Simulation summary

| Formula | System | Theory | ΔrH(298 K) [eV] |
|---|---|---|---|
| reaction Ru(dmpd)2(g) + 7/6 O2(g) → Ru(s) + 11/6 Hdmpd(g) + 7/6 CO2(g) | Hdmpd: 2,4-dimethyl-1,3-pentadiene, dmpd: 2,4-dimethylpentadienyl | CCSD(T) with measured sublimation enthalpies | -5.69 |